Computed values

Task: estimate the r²SCAN+rVV10 result for the reaction SnH2* → SnH* + H* (decomposition of an adsorbed fragment; the group's H moves to a surface Si atom that is two bonds from its site) bridging the two atoms of one dimer (Si and Si) on clean Si(001)-(2×1) apart from the reaction site (periodic surface cell, 2.36 nm²).
Answer: TS distance between the H and Si atoms that become bonded 1.84 Å, d(Sn–H) at the TS (bond cleaved) 1.99 Å and lower bound on the imaginary frequency of the transition state 618 cm⁻¹